With r2SCAN+D3(BJ), we obtain for Sb4 Se3 (Pnma) (P = 1 GPa) a volume per atom of 30.5 Å^3/atom.
With WC, we obtain for Ga1 Ir2 Sc1 (Fm-3m) (-2% equibiaxial strain in (110)) an average DOS within approximately ±0.2 eV of the Fermi level of 0.114 states/eV per atom.
With PBEsol+D3(BJ), we obtain for Ca1 Cs1 H4 Na1 (I4mm) a volume per atom of 18.3 Å^3/atom.
Calculations on H1 N1 Zr1 (F-43m) with r²SCAN yield a softest optical mode frequency at q = 0 (negative if unstable) of 347.4 cm^-1.
With GGA-PBEsol, we obtain for ordered Mg0.8Zn0.2O (R-3m) (+1.6% equibiaxial strain in (0001)) a volume per atom of 9.6 Å^3/atom.
With HSE06, we obtain for Ba3 O2 P2 Se6 (P-3m1) a calculated band gap E_g of 1.96 eV.
With MACE-MPA-0 (machine-learned potential), we obtain for ordered Cs0.5K0.5NbO3 (R3m) a softest optical mode frequency at q = 0 (negative if unstable) of 129.7 cm^-1.
With PET-OMAD-S (machine-learned potential), we obtain for Cu4ZrTe4 (I-42m) an isotropic shear modulus μ (Hill approximation) of 26.41 GPa, a Hill Young's modulus E_H of 68.85 GPa, a C11 of 83.29 GPa, a C12 of 40.94 GPa, a C13 of 46.11 GPa and a C33 of 94.20 GPa.